Formula & Space group & Case & Functional & Remark & Result \\
\hline
β-gallium(III) oxide & C2/m, No. 12 & point defect Pb_Ga, octahedrally coordinated Ga site, q = +1, defect density 1e20 cm⁻³, without phonon-carrier scattering, orientation-averaged & HSE06 (partly with r2SCAN force constants) + T-matrix and Boltzmann transport & the same calculation in r2SCAN missed its lab check on dopants that give free carriers; the defect's scattering is probably a little low & lattice thermal conductivity at 300 K with defect scattering from force-constant changes only 15.2 W m⁻¹ K⁻¹ \\
C & Fd-3m & Be on C's site next to S on C's site, in its lowest form at each charge & DD-r2SCAN & - & relaxation volume of the defect with charge 0 10.2 Å^3; slope of the defect formation energy versus biaxial strain in the (001) plane (tensile positive) for charge state 0 -533 meV/%; dE_f/dε for uniaxial stress ∥ [110] (ε > 0 in tension, q = 0, min. over orientations) -293 meV/%; strain sensitivity of the defect formation energy under [110] uniaxial tensile stress, signed maximum over orientations (q = 0) -235 meV/% \\
a-InGaZnO4 & - & reaction In-O + HBr → In-Br + H-O of one molecule with one In-O bond, attack at In in 5-fold O coordination, breaking a typical 2.2 Å bond to O, which has 2 Zn and 2 In nearest neighbors and bond angles of 103°, 104° and 105° with that bond & PBE0-D3(BJ) on r2SCAN+rVV10 geometries & the same calculation in r2SCAN+rVV10 missed its lab check on reaction energies; a learned potential made the glass; other bonds change too; the search is unsure in glasses with a metal; the molecule falls apart with no barrier & reaction energy ΔE referenced to the isolated molecule and the bare glass, negative if favorable 1.25 eV \\
amorphous phase of In-Ga-Zn-O with 3:1:1 cation stoichiometry & - & O atom (bonded to 3 In and 1 Ga; 2.94 Å from the defect) at interstitial H (charge -1; as H on metal; nearest metals Zn at 1.6 Å, In at 1.9 Å, In at 3.0 Å, In at 3.4 Å and In at 3.5 Å) & LAK on r2SCAN geometries & such values missed their lab check; a learned potential made the glass; usually not the lowest form at this charge & ¹⁷O QCC (C_Q) -1.48 MHz \\
elementary step SiCl3OH* → SiCl2OH* + Cl* on the Si termination of Mo3Si(110) at 11.8 nm⁻² O precoverage & - & cell cross-section 1.35 nm^2 & harmonic transition-state theory on RPBE//rev-vdW-DF2 & the surface itself rearranges; the layer rearranges into a lower form than its reference; the layer has a lower arrangement that the search missed & log10 of the reverse rate coefficient in s⁻¹ per surface site at 300 °C, for unit coverages of the reacting species 3.1 \\
bare NiSi(010), in the setting Pnma, whose b is the shortest axis & - & Si atom (bonded to 4 O) of intact adsorbed Si(OEt)4, coverage 0.44 per nm² & r2SCAN ΔSCF on r2SCAN+rVV10 geometries & its lab check passed, but had no case like this; the thin slab distorts; the surface is metastable, as it has a lower form & binding energy of the Si 2p3/2 photoemission line (zero at the Fermi level, calibrated using one measured line) 103.90 eV; EB(Si 2p3/2) − EB(substrate Si 2p3/2) 4.34 eV; Si 2p3/2 initial-state shift vs. the substrate line 2.30 eV; final-state relaxation term in BE(Si 2p3/2) − BE(substrate Si 2p3/2) 2.04 eV \\
amorphous In-Zn oxide (In:Zn = 1:1) & - & Zn atom (bonded to 5 O; to 4 O without the defect; 3.86 Å from the defect) at an O vacancy (charge +2; the missing O was bonded to 4 In; nearest metals In at 2.3 Å, In at 2.5 Å, In at 2.7 Å, In at 2.8 Å and Zn at 3.1 Å) & LAK on r2SCAN geometries & such values missed their lab check; a learned potential made the glass; includes a lasting rearrangement of the glass & ⁶⁷Zn quadrupolar coupling constant C_Q -21.3 MHz \\
2H-molybdenum disulphide & P63/mmc, No. 194 & H_i-Nb_Mo associate, 2H polytype, at the measured lattice, charge 0, atom: Nb with 6 S at 2.42 to 2.46 Å, part of the defect & DFT-r2SCAN & - & ground-state Bader charge of Nb 1.61 e \\